Relaxed structures from a DFT study of the aqueous cleavage of the Si-O bond of Si(OH)F2-OSi(OH)3 (a cluster model of SiO2) by HF with H3O⁺; 3 further explicit waters, its parts already together

They can include metastable forms and fragments. Learned potentials proposed many of the starting structures.

The products' complex (3 F, 14 H, 9 O and 2 Si atoms, charge +1, singlet), relaxed in B3LYP-D4 in a continuum of water:
28
pbc="F F F"
O 0.167 2.01 1.273
Si -1.312 1.636 0.655
O -1.602 0.086 1.119
O -2.53 2.531 1.267
O -1.24 1.866 -0.944
Si -1.247 -2.261 -1.469
O 0.22 -1.652 -1.51
F -2.382 -1.201 -1.783
F -1.433 -3.436 -2.522
F -1.555 -2.911 -0.056
O 2.405 1.076 -0.014
O 0.339 -1.302 2.466
O 0.862 0.701 -2.221
O 1.952 -1.398 0.542
H 0.307 1.925 2.23
H -2.505 -0.264 1.098
H -2.629 3.454 0.99
H 0.459 -0.728 -1.889
H 1.378 -1.648 -0.231
H 3.25 1.515 0.169
H 1.153 0.901 -3.124
H 1.709 1.55 0.502
H -0.446 -0.863 2.058
H 0.039 -2.183 2.742
H -0.5 1.484 -1.476
H 1.605 0.925 -1.609
H 2.226 -0.428 0.363
H 1.309 -1.388 1.374
